- LiCl (F-43m): DFT (r2SCAN) ΔHf -2.1 eV per atom [observed: LiCl (NaCl structure, Fm-3m): formation enthalpy -96 kcal/mol, or -2.08 eV/atom (298 K)]
- Al3Be17Co4 (P-4m2): DFT (r2SCAN) elastic shear modulus 158 GPa, tensile modulus 356 GPa
- Tc2Y (P6_3/mmc), (10-12) surface plane: DFT (r2SCAN) E_vac − EF 3.2 eV
- Y2CaTe8Se2 (P-4m2): DFT (r2SCAN) current spin polarisation (positive for majority spin) 0.00 %, ωp,min over all directions 0.24 eV, maximum plasma frequency over all directions 8.70 eV, resistivity–mean free path product 15.8 10⁻¹⁶ Ω m², ρλ along the best axis 10.5 10⁻¹⁶ Ω m², vF (rms) 15.59 10⁵ m/s